DFT results

Q: What does GGA-PBEsol give for Ti2NiPtGe2 (P-4m2)?
A: The bulk modulus K is 163 GPa.

Task: estimate the r2SCAN meta-GGA result for a Zr_Y center (10-fold site) in Y2NiGe6 (Pm) (sublattice concentration 1/8).
Answer: average DOS within approximately ±0.4 eV of the Fermi level 0.243 states/eV per atom